Computed values

Crystal, Space group, Functional, Result
rhombohedral RbEuF₃, No. 167, r2SCAN, europium site moment 6.72 μB
trigonal ZrTiCSb, No. 164, r2SCAN, Zr 4d orbital occupancy per atom 3.0; Ti 3d orbital occupancy per atom 2.9; occupied Ti 3d band center relative to the Fermi level -2.36 eV; C 2p orbital occupancy per atom 3.3; occupied C 2p band center relative to the Fermi level -3.42 eV; Sb 5s orbital occupancy per atom 1.6
tetragonal La₅BiS₄, No. 139, r2SCAN+rVV10, imaginary dielectric function ε2 (interband only) at 3 eV 3.6; imaginary dielectric function ε2 (interband only) at 5 eV 5.5
cubic Y₃GaO, No. 221, r2SCAN, volume-specific absorption cross-section σ_abs/V of a small sphere in H₂O (400–700 nm) 19 μm²/μm³; volume-specific absorption cross-section σ_abs/V of a small sphere in H₂O (700–1350 nm) 4.0 μm²/μm³
orthorhombic YGaSi, No. 74, r2SCAN, ρ × λ (worst axis) 38.3 ×10⁻¹⁶ Ω m²
TiNbIn, P63/mmc, r2SCAN, stiffness coefficient c11 231 GPa; stiffness coefficient c12 122 GPa; stiffness coefficient c13 58.7 GPa; stiffness coefficient c33 300 GPa; stiffness coefficient c44 57.7 GPa
Li3CrF6, C2/c, HSE06, largest sphere-integrated Cr moment magnitude 2.42 μB
hexagonal Eu₂PtSi₃, No. 191, r2SCAN, distance between nearest silicon atoms 2.36 Å; minimum Pt–Si interatomic distance 2.39 Å; minimum Eu–Si interatomic distance 3.22 Å; minimum Eu–Pt interatomic distance 3.23 Å
PdGa2Al8, C2/m, r2SCAN, principal EFG component Vzz at the Ga site -1.60 ×10²¹ V/m²; Ga-site field-gradient asymmetry parameter 0.44; Ga NQCC (absolute value) 6.62 MHz; highest-frequency Ga NQR line 3.41 MHz
orthorhombic KCaI₃, No. 63, r2SCAN+rVV10, ΔHf -1.8 eV atom⁻¹
triclinic RbMnRu₂O₈, No. 2, r2SCAN, energy above the convex hull 147 meV/atom; cohesive energy Ec 4.54 eV atom⁻¹; ρ 4.12 g/cm^3
rhombohedral Ra₂BiI, No. 166, r2SCAN shifted to the HSE06 gap + SOC, refractive index in the long-wavelength limit 2.65; electronic part of the relative permittivity (εel) 7.04; n(589 nm) 2.68; optical birefringence (λ → ∞) 0.058; birefringence value (Δn) at λ = 589 nm 0.428; photon energy hν at the 1 per micron onset of direct absorption 1.09 eV
hexagonal Ba₄CaAl₅Sn, No. 187, r2SCAN, stiffness coefficient c11 67.8 GPa; stiffness coefficient c12 13.0 GPa; stiffness coefficient c13 20.4 GPa; stiffness coefficient c33 64.7 GPa; stiffness coefficient c44 22.4 GPa
monoclinic Li₃BiMnO₆, No. 5, r2SCAN+U shifted to the HSE06 gap, "n(589 nm) nearly ⊥ ab 2.07; refractive index along the b axis at 589 nm 2.30; n (λ = 589 nm, E at 7° to a) 2.32"
triclinic Fr₂Li₂SiO₄, No. 2, r2SCAN, cell volume per atom 17 Å³/atom
trigonal RbV(SO₄)₂, No. 147, r2SCAN+U, energy above the convex hull 0.0 meV/atom; ρ 3.20 g/cm^3
tetragonal FrLiMgSe₂, No. 119, r2SCAN+rVV10 shifted to the HSE06 gap, photon energy hν at the 1 per micron onset of direct absorption 3.57 eV; calculated energy difference ΔE (absorption onset minus band gap) 0.05 eV; photon energy hν at the 10 per micron onset of direct absorption 4.63 eV; direct absorption coefficient at 589 nm 0.00 per μm; ideal PCE at 0.5 μm absorber thickness (direct transitions only) 0.9 %
orthorhombic Ti₃CoIr₂, No. 65, r2SCAN, minimum Ti–Co interatomic distance 2.59 Å; minimum Ti–Ir interatomic distance 2.63 Å
monoclinic Ni₇Sn₈, No. 10, r2SCAN, ⟨V_Bader⟩(Ni) 13.5 Å3; ⟨V_Bader⟩(Sn) 20.1 Å3
La3Ni4Zn4, Immm, r2SCAN, D(EF) 0.57 per eV per atom
rhombohedral AgCl₃, No. 166, r2SCAN+rVV10, energy above the convex hull 105 meV/atom; cohesive energy Ec 2.15 eV atom⁻¹; ρ 3.51 g/cm^3
monoclinic CrSbO₅, No. 15, r2SCAN+U, principal EFG component Vzz at the Cr site -6.26 ×10²¹ V/m²; Cr-site field-gradient asymmetry parameter 0.89; Cr NQCC (absolute value) 22.7 MHz; highest-frequency Cr NQR line 12.8 MHz; principal EFG component Vzz at the Sb site -13.4 ×10²¹ V/m²; Sb-site field-gradient asymmetry parameter 0.39
double perovskite Ba₂EuSbO₆, -, r2SCAN, magnetization 0.45 T
orthorhombic CsUTiTe₅, No. 51, r2SCAN+rVV10, average Bader charge of Cs 0.79 e; average Bader charge of U 1.70 e; average Bader charge of Ti 1.43 e; average Bader charge of Te -0.78 e